Calculated properties

compound; space group; case; theory; remark; ²⁹Si A-tensor principal component of least magnitude [MHz]; intermediate-magnitude principal value of the ²⁹Si hyperfine tensor [MHz]; ²⁹Si principal hyperfine coupling constant of largest magnitude [MHz]
4H-SiC; P6₃mc; Be-Mg pair (Be(Si)–Mg(Si)), 4H polytype, charge 0, spin 1, on the hexagonal site of Si and the hexagonal site of Si, about C1 symmetry, nucleus: Si with 4 C at 1.84 to 1.90 Å, 1.87 Å from the atom with the most spin; HSE; "may be spin-contaminated; the isotropic part lacks core polarization"; 14.2; 17.9; 19.2